When Dy3Ni3Cu [#63] is calculated with DFT-r2SCAN, the formation energy from the elements is -0.40 eV per atom.
When YCuO2 [#11] is calculated with r²SCAN+U, the formation energy from the elements is -2.62 eV per atom.
When BiHf2Ti9O24 [#3] is calculated with DFT-HSE06, the formation energy from the elements is -3.03 eV per atom.
When CsHf6Te2Se2 [P4mm] is calculated with r²SCAN+rVV10, the formation energy from the elements is -0.91 eV per atom.
When CuMgZn2AlSe2S3 [#20] is calculated with DFT-HSE06, the formation energy from the elements is -1.03 eV per atom.
We ran r²SCAN+rVV10 on Ni2SnSb [#59] and found that its formation energy from the elements is -0.28 eV per atom.
We ran r²SCAN+rVV10 on CeBiOS2 [#129] and found that its formation energy from the elements is -1.95 eV per atom.
When Ga2ZrTe4 [#160] is calculated with rev-vdW-DF2, the formation energy from the elements is -0.47 eV per atom.
We ran DFT-r2SCAN on Ca15Rh(O2)16 [#139] and found that its formation energy from the elements is -1.92 eV per atom.
When Cd6Te5S [P31m] is calculated with r²SCAN+rVV10, the formation energy from the elements is -0.55 eV per atom.
When Sr4TiGeV2O12 [#123] is calculated with r²SCAN+U, the formation energy from the elements is -2.97 eV per atom.
When Cs2WO4 [#62] is calculated with r²SCAN+rVV10, the formation energy from the elements is -2.40 eV per atom.
We ran DFT-r2SCAN on NaPd4Si4 [#97] and found that its formation energy from the elements is -0.35 eV per atom.
When Na12Fe12Te7SeO48 [#148] is calculated with r²SCAN+rVV10, the formation energy from the elements is -1.59 eV per atom.
When Ag7Te4 [P1] is calculated with r²SCAN+rVV10, the formation energy from the elements is -0.06 eV per atom.
When Sc2Th2CN3 [#166] is calculated with DFT-r2SCAN, the formation energy from the elements is -1.46 eV per atom.
When Mn3ZnC [Pm-3m] is calculated with DFT-r2SCAN, the formation energy from the elements is -0.12 eV per atom.
We ran r²SCAN+U on ZnMo2O4 [#57] and found that its formation energy from the elements is -1.80 eV per atom.
When Cs2Rb2BaSrTh2O8 [#3] is calculated with DFT-r2SCAN, the formation energy from the elements is -2.77 eV per atom.
We ran DFT-r2SCAN on Li4ScHf2N5 [#14] and found that its formation energy from the elements is -1.49 eV per atom.
We ran r²SCAN+rVV10 on SbSe2 [#12] and found that its formation energy from the elements is -0.24 eV per atom.
We ran DFT-r2SCAN on HfBe4C3 [R-3m] and found that its formation energy from the elements is -0.44 eV per atom.
When TlAlF6 [#148] is calculated with r²SCAN+rVV10, the formation energy from the elements is -2.95 eV per atom.
We ran DFT-r2SCAN on TmFe2Si2 [#139] and found that its formation energy from the elements is -0.59 eV per atom.